Task: estimate the r²SCAN+U+rVV10 result for Ba2SrY2Cu2PtO10 (C2/m).
Answer: K0 121 GPa